According to DFT (r2SCAN), a magnesium–vacancy defect pair (Mg(Ga)–V(Ga)) in zincblende gallium monophosphide (No. 216) (q = -2) (remark: such values missed their lab check, which had only other elements; one k-point can split like atoms by about 0.3 eV) has a ΔEB(P 2p) w.r.t. perfect bulk (initial-state approx., 1 atom, 1.5 Å from defect center) of -0.11 eV, a P 2p ΔBE (initial state, defective minus perfect crystal, 2-atom average at 2.8 Å from the defect center) of -1.40 eV, a P 2p ΔBE (initial state, defective minus perfect crystal, 2-atom average at 3.2 Å from the defect center) of -1.17 eV, a Ga 2p ΔBE (initial state, defective minus perfect crystal, 2-atom average at 3.3 Å from the defect center) of -0.43 eV, a Ga 2p ΔBE (initial state, defective minus perfect crystal, 2-atom average at 3.4 Å from the defect center) of -0.91 eV and a ΔEB(P 2p) w.r.t. perfect bulk (initial-state approx., 1 atom, 3.4 Å from defect center) of 0.36 eV.